* AlCrSe3 [P21/m]: r2SCAN+rVV10 number of electrons in occupied 3p states per Al atom 1.7, number of electrons in occupied 3d states per Cr atom 4.7, occupied Cr 3d band centre relative to the VBM -2.00 eV, number of electrons in occupied 4p states per Se atom 4.6, occupied Se 4p band centre relative to the VBM -2.58 eV